Computed values

Pt3Pd4 in No. 146 was studied in PET-OMat-S (machine-learned potential) (remark: without LO-TO splitting), where its highest optical phonon frequency at Γ equals 195 1/cm.